Ho2CuB4O10 (space group P2_1/c) was studied in r²SCAN+U, where its local magnetic moment on Cu excluding 4f moments equals 0.71 Bohr magnetons.

Ca2DyUO6 (space group R3) was studied in r²SCAN+U, where its local magnetic moment on U excluding 4f moments equals 0.90 Bohr magnetons.